{"compound": "bare Ru(0001) slab", "system": "triethylaluminium adsorbed on a full inhibitor layer of (dimethylamino)trimethylsilane (bound by SiMe3(NMe2) → SiC5H14N* + ½ H2; 1.9 per nm²), 1.57 nm² supercell", "method": "r2SCAN+rVV10", "remark": "the inhibitors move aside, over an unknown barrier", "closest Al···N contact, Al of the molecule to N of an inhibitor [Å]": 2.10, "precursor Al height relative to the top of the undisturbed layer (highest heavy atom) [Å]": 1.3, "adsorbate net charge from Bader analysis [e]": 0.00}